At the PBEsol+DMFT level, monoclinic Sn2MnTe4 (C2/m) shows a long-time d-shell moment in the paramagnet (maximum over sites) of 3.994 μB and an instantaneous d-shell moment (maximum over sites) of 4.083 μB.